Computed values

- gaseous InH3(NHMe2), name: (dimethylamine)trihydridoindium: ωB97M-V//ωB97X-D3(BJ) (remark: the ion is at best metastable) In 5p contribution to the orbital occupied by the extra electron in the fragmented anion 74 %, In 5s contribution to the orbital occupied by the extra electron in the fragmented anion 13 %, H 1s contribution to the orbital occupied by the extra electron in the fragmented anion 10 %, square root of the mean-square radius of the fragmented anion's excess-electron orbital 2.2 Å
- gaseous In(NH3), name: ammineindium: ωB97M-V//ωB97X-D3(BJ) In 5p contribution to the orbital occupied by the extra electron in the fragmented anion 99 %, square root of the mean-square radius of the fragmented anion's excess-electron orbital 2.7 Å